Q: What does the Bethe-Salpeter equation for an X-ray absorption spectrum (on r²SCAN's bands) give for cubic (SF3)(BF4) (trifluorosulfonium tetrafluoroborate) (F23) (element: S)?
A: The BSE-calculated cross-section σ at the first peak of the sulfur K-edge NEXAFS spectrum is 1.55 Mb.